According to rev-vdW-DF2, Ta(N(CH3)2)3N adsorbed on N-terminated ε-TaN(10-11) has a shortest adsorbate-to-substrate Ta–N bond distance of 2.15 Å, a shortest bond from adsorbate Ta to surface Ta of 3.02 Å, a shortest adsorbate-to-substrate H–Ta bond distance of 2.26 Å, a shortest adsorbate-to-substrate N–Ta bond distance of 2.03 Å, a maximum Ta-N bond length within the adsorbate of 2.23 Å and a maximum C-N bond length within the adsorbate of 1.48 Å.